Computed values

According to HSE06, VIrSi [F-43m] has a computed band gap of 1.1 eV.
According to PBE, Cu$_{4}$MgSn [P-6m2] (10 GPa) has a density of states within about 0.2 eV of the Fermi level of 0.157 states/eV per atom.
At the GW (G₀W₀@PBE) level, ordered Si$_{0.5}$Ge$_{0.5}$ [Imm2] shows a computed smallest direct gap of 0.982 eV.
At the r2SCAN+rVV10 level, As$_{3}$N$_{5}$ [Imm2] (ε$_{biax}$ = +2.4% in the (100) plane) shows a volume of 12 Å³ per atom.
At the PBE level, ordered HfW$_{0.5}$Mo$_{0.5}$N$_{2}$ [P4mm] shows a volume of 11 Å³ per atom.
At the PBEsol level, rock-salt LaAs [Fm-3m] (3 GPa) (remark: without LO-TO splitting) shows a highest zone-center phonon of 141 cm⁻¹.
At the mBJ level, ordered LiTa$_{0.5}$Nb$_{0.5}$O$_{3}$ [R-3] shows a computed smallest direct gap of 3.850 eV.
At the EAM (force field) level, CoPt$_{2}$Cu [R3m] shows a bulk modulus of 193 GPa.
At the revTPSS level, ordered W$_{0.125}$Mo$_{0.875}$N [P3m1] shows a density of states within about 0.4 eV of the Fermi level of 0.408 states/eV per atom.
At the PBE level, Li$_{4}$PCl [R-3m] (+2% (0001) biaxial strain, out-of-plane dimension fixed) shows a computed smallest direct gap of 0.775 eV.
At the PBE level, ScCoH2 [Pmmm] (remark: doubtful: it includes the strain energy of another functional's geometry) shows a formation energy of -0.2 eV per atom.
According to PBE, ordered In$_{0.5}$Ga$_{0.5}$As$_{0.5}$Sb$_{0.5}$ [Pmm2] (ε$_{biax}$ = +1.6% in the (100) plane) has an energy relative to the unstrained cell of 4.770 meV/atom and a mean in-plane stress, positive in tension of 1.528 GPa.
At the r2SCAN level, Fe$_{2}$PtNi [Pmmm] (ε$_{biax}$ = +4.5% in the (010) plane) shows a magnetic moment of 1.8 μB per atom.
According to PBEsol, a two-dimensional (2D) nanosheet of ordered In$_{0.75}$Ga$_{0.25}$S (biaxial in-plane strain ε = -0.5%) (remark: doubtful) has a shortest distance from Ga to its first shell of neighbours of 2.348 Å.
At the PBE+D3(BJ) level, ReVS2Se2 [P-6m2] shows a formation energy of -0.6 eV per atom.
At the PBEsol level, Cd$_{7}$Ge [P4/mmm] (remark: without LO-TO splitting) shows a highest zone-center phonon of 125 cm⁻¹.